Within RPBE on rescaled r2SCAN geometries, the substitutional Cl-F pair (both on Cu sites) in Cu (Fm-3m, #225) (108-site supercell, 2.83 Å apart, on lattice sites 3.57 Å apart, sharing 4 host neighbours) (remark: the same calculation in r2SCAN missed its lab check on indium's pairs in Cu and Ag) is found to have a binding energy (positive for attraction) of 0.339 eV.